DFT results

N on O's site in a stack of monoclinic HfO₂(010) between Mo(110) electrodes, 4.4 Å from the electrode's outer plane at interface 1, in the monoclinic HfO2, at a site bonded to 3 Hf, 9.4×10¹³ per cm²; DFT-r2SCAN (remark: one site in one model; only its sign was checked against measurements); shift of the metal/oxide barrier for electrons (positive toward higher effective work function): 0.27 eV